Calculated properties

r²SCAN molecular dynamics gives the recoil ejection of N from the surface of copper (110) (clean starting surface, added nitrogen coverage 2.8 nm⁻²) (5.247 eV primary knock-on atom N, 0.02 Å deeper than the outermost atom, 4 N–Cu bonds to the slab, directed along the normal toward vacuum, 0.72 nm² cell, 0 K, one simulation) an instantaneous restoring force experienced by N at time 6.47 fs of 2.17 eV/Å, an instantaneous restoring force experienced by N at time 13.75 fs of 3.08 eV/Å, an instantaneous restoring force experienced by N at time 21.32 fs of 3.10 eV/Å, an instantaneous restoring force experienced by N at time 34.54 fs of 0.97 eV/Å, an instantaneous restoring force experienced by N at time 51.32 fs of 0.56 eV/Å and an instantaneous restoring force experienced by N at time 76.58 fs of 0.28 eV/Å.
r²SCAN molecular dynamics gives the recoil ejection of N from the surface of GaN(0001) with 75% of a monolayer of Cl, counted per top Ga atom (12.44 eV primary knock-on atom N, 2.76 Å deeper than the outermost atom, 4 N–Ga bonds to the slab, directed along the normal toward vacuum, 1.05 nm² cell, 0 K, one simulation) an instantaneous restoring force experienced by N at time 49.71 fs of -0.22 eV/Å, an instantaneous restoring force experienced by N at time 64.56 fs of -0.07 eV/Å, an instantaneous restoring force experienced by N at time 76.51 fs of -0.03 eV/Å and an instantaneous restoring force experienced by N at time 90.89 fs of 0.06 eV/Å.